Formula; Space group; Theory; Result
CuIn3Se5; P1; Boltzmann equation in r2SCAN+rVV10; "proportion of κL due to wave-like phonon tunnelling at 300 K (Boltzmann equation, r2SCAN) 3.00 %; κL anisotropy (max/min) at 300 K from the r²SCAN phonon BTE 1.20; lattice thermal conductivity along the least conductive direction at 300 K (BTE, r2SCAN) 3.00 W/m·K; average frequency-normalised phonon linewidth at 300 K (Boltzmann transport, r2SCAN) 1.90 %; average lattice thermal conductivity at 300 K from the Boltzmann transport equation with r2SCAN 3.26 W/m·K"
ordered Rb0.25K0.75HgSbTe2.5Se0.5; Pm; Boltzmann equation in r2SCAN; "proportion of κL due to wave-like phonon tunnelling at 300 K (Boltzmann equation, r2SCAN) 30.00 %; κL anisotropy (max/min) at 300 K from the r²SCAN phonon BTE 1.30; lattice thermal conductivity along the least conductive direction at 300 K (BTE, r2SCAN) 0.23 W/m·K; average frequency-normalised phonon linewidth at 300 K (Boltzmann transport, r2SCAN) 6.10 %; κl,avg at T = 300 K (r²SCAN) 0.27 W/m·K"
wurtzite-stannite Cu2ZnGeS4; Pmn21; Boltzmann equation in r2SCAN; "proportion of κL due to wave-like phonon tunnelling at 300 K (Boltzmann equation, r2SCAN) 2.01 %; κL anisotropy (max/min) at 300 K from the r²SCAN phonon BTE 1.22; lattice thermal conductivity along the least conductive direction at 300 K (BTE, r2SCAN) 7.64 W/m·K; average frequency-normalised phonon linewidth at 300 K (Boltzmann transport, r2SCAN) 2.62 %; κl,avg at T = 300 K (r²SCAN) 8.65 W/m·K"
Sc4Ti3O12; P-1; Boltzmann equation in r2SCAN; "proportion of κL due to wave-like phonon tunnelling at 300 K (Boltzmann equation, r2SCAN) 36.63 %; κL anisotropy (max/min) at 300 K from the r²SCAN phonon BTE 1.35; lattice thermal conductivity along the least conductive direction at 300 K (BTE, r2SCAN) 2.84 W/m·K; average frequency-normalised phonon linewidth at 300 K (Boltzmann transport, r2SCAN) 3.81 %; κl,avg at T = 300 K (r²SCAN) 3.3 W/m·K"
wurtzite-stannite Cu2CdGeS4; -; Boltzmann equation in r2SCAN; "proportion of κL due to wave-like phonon tunnelling at 300 K (Boltzmann equation, r2SCAN) 2.76 %; κL anisotropy (max/min) at 300 K from the r²SCAN phonon BTE 1.29; lattice thermal conductivity along the least conductive direction at 300 K (BTE, r2SCAN) 3.77 W/m·K; average frequency-normalised phonon linewidth at 300 K (Boltzmann transport, r2SCAN) 2.72 %; κl,avg at T = 300 K (r²SCAN) 4.5 W/m·K"
GaGe2SbTe6; P312; Boltzmann equation in r2SCAN+rVV10; "proportion of κL due to wave-like phonon tunnelling at 300 K (Boltzmann equation, r2SCAN) 11.00 %; κL anisotropy (max/min) at 300 K from the r²SCAN phonon BTE 2.25; lattice thermal conductivity along the least conductive direction at 300 K (BTE, r2SCAN) 0.68 W/m·K; average frequency-normalised phonon linewidth at 300 K (Boltzmann transport, r2SCAN) 4.50 %; average lattice thermal conductivity at 300 K from the Boltzmann transport equation with r2SCAN 1.25 W/m·K"
ordered Cs1.5Rb0.5PbGe; I-42d; Boltzmann equation in r2SCAN+rVV10; "proportion of κL due to wave-like phonon tunnelling at 300 K (Boltzmann equation, r2SCAN) 47.72 %; κL anisotropy (max/min) at 300 K from the r²SCAN phonon BTE 1.05; lattice thermal conductivity along the least conductive direction at 300 K (BTE, r2SCAN) 0.22 W/m·K; average frequency-normalised phonon linewidth at 300 K (Boltzmann transport, r2SCAN) 6.25 %; direction-averaged lattice thermal conductivity κL at 300 K from dispersion-corrected r2SCAN 0.22 W/m·K"
Te4S; C2; Boltzmann equation in r2SCAN+rVV10; "proportion of κL due to wave-like phonon tunnelling at 300 K (Boltzmann equation, r2SCAN) 10.11 %; κL anisotropy (max/min) at 300 K from the r²SCAN phonon BTE 1.82; lattice thermal conductivity along the least conductive direction at 300 K (BTE, r2SCAN) 0.85 W/m·K; average frequency-normalised phonon linewidth at 300 K (Boltzmann transport, r2SCAN) 2.34 %; average lattice thermal conductivity at 300 K from the Boltzmann transport equation with r2SCAN 1.19 W/m·K"